{"compound": "RbKSrCr₂O₈", "space_group": "R3m", "system": "+3% biaxial strain in the (0001) plane", "method": "DFT (r2SCAN)", "strain energy [meV atom⁻¹]": 6.461, "avg. in-plane stress (+ = tension) [GPa]": 2.130}
{"compound": "NaScAs2O7", "space_group": "C2", "system": "+2% biaxial strain in the (001) plane", "method": "DFT (r2SCAN)", "strain energy [meV atom⁻¹]": 3.896, "avg. in-plane stress (+ = tension) [GPa]": 2.543}
{"compound": "ordered Ta₂.₇₅Nb₀.₂₅Cr", "space_group": "Pm3̄m", "system": "-2% uniaxial strain along [111]", "method": "PET-OMat-S (machine-learned potential)", "strain energy [meV atom⁻¹]": 1.511, "uniaxial stress (+ tensile, − compressive) [GPa]": -1.562}
{"compound": "AlAsO₄", "space_group": "C222₁", "system": "-1% biaxial strain in the (001) plane", "method": "SevenNet-l3i5 (machine-learned potential)", "strain energy [meV atom⁻¹]": 0.437, "avg. in-plane stress (+ = tension) [GPa]": -0.434}